Task: estimate the HSE06+D3 result for Cd5(OH)S4Cl (No. 11).
Answer: net magnetic moment 0.00 μB/atom

Task: estimate the r2SCAN meta-GGA result for CsZr28Se30 (cesium zirconium selenide) (No. 25).
Answer: volume 21.3 Å³/atom